Within r2SCAN+SOC, electrons in BaSe2S (P-421m) is found to have a Seebeck coefficient at 900 K (doping 1e+18 per cm³) of -636 μV/K, a Seebeck coefficient at 900 K (doping 1e+19 per cm³) of -444 μV/K, a Seebeck coefficient at 900 K (doping 1e+20 per cm³) of -255 μV/K and a Seebeck coefficient at 900 K (doping 1e+21 per cm³) of -119 μV/K. Within r2SCAN+SOC, hole carriers in F6K2Pd (No. 164) (remark: The holes are so heavy that they may hop rather than move in bands, which the calculation assumes) is found to have a Seebeck coefficient at 600 K (doping 1e+18 per cm³) of 840 μV/K, a Seebeck coefficient at 600 K (doping 1e+19 per cm³) of 641 μV/K, a Seebeck coefficient at 600 K (doping 1e+20 per cm³) of 443 μV/K and a Seebeck coefficient at 600 K (doping 1e+21 per cm³) of 242 μV/K. Holes in defect chalcopyrite HgGa2S4 (I-4) was studied in HSE06+SOC, where its highest power factor over relaxation time (300 K) equals 25 ×10¹⁰ W/(m K² s), its highest power factor over relaxation time (600 K) equals 53 ×10¹⁰ W/(m K² s) and its highest power factor over relaxation time (900 K) equals 65 ×10¹⁰ W/(m K² s). Bi2O2(SeO4) (Ccce) was studied in DFT (r2SCAN), where its strongest infrared line equals 859 cm-1, its strongest infrared line's intensity equals 1208 km/mol, its total infrared intensity equals 8304 km/mol and its highest polar longitudinal frequency equals 924 cm-1. MnO6TiW (No. 163) was studied in r2SCAN+U and HSE06 (remark: has imaginary modes), where its electronic permittivity equals 5.17, its refractive index equals 2.27, its birefringence equals 0.351, its reflectance below the gap equals 0.151, its electronic polarisability equals 14.2 Å³ per formula unit and its highest polar longitudinal frequency equals 767 cm-1. Within DFT (r2SCAN), BiMgO5P (No. 14) (T/K = 300) is found to have a frequency below which heat is carried in 100 nm grains (50%) of 52 cm-1 and a frequency below which heat is carried in 100 nm grains (90%) of 253 cm-1. Holes in tetragonal YOF (P4/nmm) was studied in r2SCAN+SOC, where its Seebeck coefficient at 600 K (doping 1e+18 per cm³) equals 839 μV/K, its Seebeck coefficient at 600 K (doping 1e+19 per cm³) equals 641 μV/K, its Seebeck coefficient at 600 K (doping 1e+20 per cm³) equals 442 μV/K and its Seebeck coefficient at 600 K (doping 1e+21 per cm³) equals 244 μV/K. Hole carriers in O8S2Zr (No. 62) was studied in r2SCAN+SOC (remark: The holes are so heavy that they may hop rather than move in bands, which the calculation assumes), where its highest power factor over relaxation time (300 K) equals 9.1 ×10¹⁰ W/(m K² s), its highest power factor over relaxation time (600 K) equals 11 ×10¹⁰ W/(m K² s) and its highest power factor over relaxation time (900 K) equals 10 ×10¹⁰ W/(m K² s). Hole carriers in Ge2LaLi (No. 62) was studied in r2SCAN+SOC (remark: The undoped crystal's own electrons and holes change the coefficient by 10 μV/K or more up to 10²¹ per cm³ at 300 K, up to 10²¹ at 600 K and up to 10²¹ at 900 K, and the second set's often at heavier doping and lower temperature too. Those values, of which some even have their sign reversed, hang on the overlap, and on giving electrons and holes the same relaxation time. r2SCAN can close a real gap. HSE06 gives these bands no gap), where its Seebeck coefficient at 300 K (doping 1e+18 per cm³) equals 5 μV/K, its Seebeck coefficient at 300 K (doping 1e+19 per cm³) equals 5 μV/K, its Seebeck coefficient at 300 K (doping 1e+20 per cm³) equals 6 μV/K and its Seebeck coefficient at 300 K (doping 1e+21 per cm³) equals 6 μV/K. Hole carriers in OSc2Se2 (No. 12) was studied in r2SCAN+SOC, where its highest power factor over relaxation time (with a coefficient of at least 100 microvolt per K, 300 K) equals 4.2 ×10¹⁰ W/(m K² s). BaCsS4V (No. 62) was studied in r2SCAN+rVV10 (remark: without LO-TO splitting), where its highest zone-center phonon equals 527 cm⁻¹. CsMoO7P2 (No. 14) was studied in r2SCAN+U and HSE06, where its strongest infrared line equals 1056 cm-1, its strongest infrared line's intensity equals 1647 km/mol, its total infrared intensity equals 8735 km/mol and its highest polar longitudinal frequency equals 1265 cm-1. Within r2SCAN+rVV10, In2Se2SrTe2 (No. 66) (remark: without LO-TO splitting) is found to have a highest zone-center phonon of 228 cm⁻¹. Within r2SCAN+rVV10, Sc2S3-type Lu2Se3 (T/K = 300) is found to have a frequency below which heat is carried in 100 nm grains (50%) of 43 cm-1 and a frequency below which heat is carried in 100 nm grains (90%) of 93 cm-1. wollastonite (CaO3Si) (No. 2) was studied in DFT (r2SCAN), where its rms displacement along one axis at 0 K (Ca) equals 0.047 Å, its rms displacement along one axis at 0 K (Si) equals 0.041 Å and its rms displacement along one axis at 0 K (O) equals 0.058 Å. Within DFT (r2SCAN), Pt (No. 225) is found to have a vibrational free energy (50 K) of 21 meV/atom, a vibrational free energy (100 K) of 15 meV/atom, a vibrational free energy (200 K) of -11 meV/atom, a vibrational free energy (298 K) of -49 meV/atom, a vibrational free energy (600 K) of -209 meV/atom and a vibrational free energy (1000 K) of -480 meV/atom. Within r2SCAN+rVV10 and r2SCAN, AgLaS2SeSr (No. 63) is found to have an electron Frohlich coupling of 2.66, an electron polaron binding of 75 meV, an electron polaron mass of 2.1 m_e, a hole Frohlich coupling of 2.52, a hole polaron binding of 71 meV and a hole polaron mass of 2.1 m_e. Within DFT (r2SCAN), AgF5Si (No. 15) is found to have a strongest infrared line of 284 cm-1, a strongest infrared line's intensity of 714 km/mol, a total infrared intensity of 2346 km/mol and a highest polar longitudinal frequency of 891 cm-1. F3InSn (No. 8) was studied in r2SCAN+rVV10 and r2SCAN, where its elastic constant (C46) equals -8.0 GPa. KGa3 (I-4m2) was studied in DFT (r2SCAN), where its vibrational free energy (50 K) equals 23 meV/atom, its vibrational free energy (100 K) equals 18 meV/atom, its vibrational free energy (200 K) equals -7 meV/atom, its vibrational free energy (298 K) equals -43 meV/atom, its vibrational free energy (600 K) equals -198 meV/atom and its vibrational free energy (1000 K) equals -463 meV/atom. Within r2SCAN and r2SCAN+rVV10, AlBiSr2Te5 (No. 36) is found to have an electronic permittivity of 9.23, an ionic permittivity of 14.8, a refractive index of 3.04, a birefringence of 0.239, a reflectance below the gap of 0.255 and an electronic polarisability of 52.8 Å³ per formula unit. Within DFT (r2SCAN), wurtz-stannite Ag2CdS4Si (remark: signs depend on the cell's orientation) is found to have a piezoelectric strain coefficient (d15) of -12.0 pC/N, a piezoelectric strain coefficient (d24) of -17.4 pC/N, a piezoelectric strain coefficient (d31) of -2.4 pC/N, a piezoelectric strain coefficient (d32) of -7.6 pC/N and a piezoelectric strain coefficient (d33) of 9.4 pC/N. OSeZn2 (No. 122) was studied in DFT (r2SCAN), where its highest phonon frequency equals 497 cm-1, its highest longitudinal phonon frequency at gamma equals 497 cm-1, its mean phonon frequency equals 226 cm-1, its Debye temperature of the mean phonon frequency equals 433 K, its widest phonon gap equals 149 cm-1 and its zero point energy equals 42.0 meV/atom. C4H8Li2O8 (No. 2) was studied in r2SCAN+rVV10, where its highest phonon frequency equals 3424 cm-1, its highest longitudinal phonon frequency at gamma equals 3424 cm-1, its mean phonon frequency equals 1004 cm-1, its Debye temperature of the mean phonon frequency equals 1927 K, its widest phonon gap equals 1233 cm-1 and its zero point energy equals 186.8 meV/atom.